Calculated properties

crystal  space group  case  theory  result
tribarium tungstate (Ba$_{3}$WO$_{6}$)  C2/m, monoclinic  (010) surface plane, 12.1 Å thin film  r²SCAN  γ$_{surf}$ 0.69 J/m2
GaPt$_{4}$Sc$_{5}$(110)  P4/mmm, tetragonal  4.6 Å thin film  HSE06  electron work function 3.68 eV